PBEsol gives Ni4AuSn5 [P4/mmm] (remark: doubtful) a DOS near EF (about ±0.2 eV) of 0.584 states/eV per atom.
WC gives cubic TaIrCoCu [F-43m, #216] a DOS near EF (about ±0.2 eV) of 0.366 states/eV per atom and an average band velocity magnitude at EF of 3.248 10⁵ m/s.
WC predicts that trigonal Y2ZrO3 [P-3m1, #164] has a DOS near EF (about ±0.2 eV) of 0.411 states/eV per atom.
rev-vdW-DF2 predicts that Ta2Te3 [C2/m] (-0.5% uniaxial strain along [010]) has a DOS near EF (about ±0.2 eV) of 0.480 states/eV per atom, an elastic strain energy of 0.173 meV atom⁻¹ and an axial stress under uniaxial loading (tensile positive) of -0.364 GPa.
SCAN gives orthorhombic Nb2PtLi3 [Pmm2, #25] a DOS near EF (about ±0.2 eV) of 0.543 states/eV per atom.
r²SCAN predicts that cubic BaSrLiRuO6 [F-43m, #216] has a DOS near EF (about ±0.2 eV) of 0.567 states/eV per atom.
r²SCAN predicts that triclinic Pt3Ni2 [P-1, #2] (no spin) has a DOS near EF (about ±0.2 eV) of 2.050 states/eV per atom and a ΔE relative to the ferromagnetic (FM) start of 178.9 meV per Ni atom.
PBEsol predicts that monoclinic WAs2 [C2/m, #12] has a DOS near EF (about ±0.2 eV) of 0.392 states/eV per atom.
WC predicts that NiCuAl2 [P4/mmm] has a DOS near EF (about ±0.2 eV) of 0.234 states/eV per atom and an average band velocity magnitude at EF of 9.003 10⁵ m/s.
SCAN+rVV10 predicts that tetragonal La2Ir3NiP4 [P-4m2, #115] (+3.6% shear strain between [110] and [001]) (remark: doubtful: the cells may differ in a second way, such as a distortion that only some of them made, so their differences needn't come from the stated change) has a DOS near EF (about ±0.2 eV) of 0.541 states/eV per atom.
LDA gives cubic ZrAuF6 [Fm-3m, #225] a DOS near EF (about ±0.2 eV) of 0.736 states/eV per atom.
r²SCAN gives tetragonal Sc3Ni2Ag [P4/mmm, #123] (on the lattice of Sc3Pd2Ag) a DOS near EF (about ±0.2 eV) of 0.737 states/eV per atom, a VRH shear modulus G of 32.20 GPa, an E_Hill of 83.75 GPa, a second-order elastic constant C11 of 119.0 GPa, a second-order elastic constant C12 of 47.36 GPa and a second-order elastic constant C13 of 46.61 GPa.
r²SCAN-L gives hexagonal GaAs [P63/mmc, #194] (on the lattice of AlAs) a DOS near EF (about ±0.2 eV) of 0.387 states/eV per atom and an average band velocity magnitude at EF of 7.677 10⁵ m/s.
rMS-RPBEl gives hexagonal PtNi6Ge [P-6m2, #187] (spins ferromagnetic) a DOS near EF (about ±0.2 eV) of 1.212 states/eV per atom, a spin polarization ratio near the Fermi energy of -56.40 % and a highest spin magnetic moment among all atomic sites of 0.483 μ_B.
r²SCAN+rVV10 predicts that monoclinic TaAg5 [C2/m, #12] has a DOS near EF (about ±0.2 eV) of 0.393 states/eV per atom.
PBEsol gives MgSc2Rh [P4/mmm] (on the lattice of MgSc2Co) a DOS near EF (about ±0.2 eV) of 0.688 states/eV per atom.